First-principles data

| Compound | Space group | System | Method | Remark | Frequency of the lowest phonon-scattering resonance, sharp or broad, determined from scattering phase shifts [THz] |
|---|---|---|---|---|---|
| 4H-SiC | - | point defect Ca_C, 4H polytype, hexagonal (h) C site, charge +3, 1 unpaired electron, Ca relaxed off the site | r2SCAN + T-matrix | not checked against measurements; the defect's scattering is probably a little low; a charged defect's resonance can depend on the cell's size; leaves out scattering by the defect's spin or reorientation; rough, as its electronic state depends on the k-points | 3.2 |
| ZnInGaO4 | R3m, no. 160 | point defect Ir_In, ordered model, neutral | PBEsol (partly with r2SCAN force constants) + T-matrix | not checked against measurements; the real, disordered material conducts heat much less well | 3.6 |